Computed values

According to HSE06 hybrid DFT, InV2 (space group I4/mmm, #139) (-1.5% uniaxial strain along [001]) has a DOS within ~0.2 eV of E_F of 0.438 states/eV per atom, a Fermi-surface average of v_F of 5.447 10⁵ m/s, a strain energy E_s of 2.006 meV atom⁻¹ and a σ (uniaxial, tension positive) of -2.769 GPa.